Computed values

## monoclinic BiSbTe3 (space group Cm)
LDA results
remark: doubtful: it includes the strain energy of another functional's geometry
configurational energy (P2/m ordering taken as zero): 0.481 meV/atom